Simulation summary

According to HSE06, Si on Hf's site next to Sr on Hf's site in monoclinic HfO2 [P21/c] (charge -1, spin 1/2, about C1 symmetry, nucleus: Sr with 7 O at 2.27 to 2.61 Å, part of the defect, 4.41 Å from the atom with the most spin) (remark: this charge is never the stable one; the isotropic part lacks core polarization) has an a_iso(⁸⁷Sr) of -4.89 MHz and a b(⁸⁷Sr) (hyperfine convention A∥ = a + 2b) of -1.29 MHz.